Computed values

r²SCAN predicts that tetragonal Pd5CoTe (P4/mmm) has an average Bader charge of Co of 0.63 e, an average Bader charge of Pd of -0.19 e and an average Bader charge of Te of 0.30 e.
r²SCAN predicts that YTiAu4 (P4/mmm) has a G-modulus of 40.0 GPa, a Young's modulus (Y) of 109 GPa, a Poisson ratio (ν) of 0.36, a mass per unit volume of 13.6 g/cm3, a bulk modulus −V(∂P/∂V) of 130 GPa and a Ranganathan–Ostoja-Starzewski anisotropy index of 2.8.
HSE06 gives AgRuF7 (P21/c) a theoretical band gap E_g of 2.7 eV.
r2SCAN+rVV10 gives rhombohedral LaNa2KBr6 (R3) a shortest Na–Br bond length of 2.89 angstrom, a shortest La–Br bond length of 2.95 angstrom and a shortest K–Br bond length of 3.18 angstrom.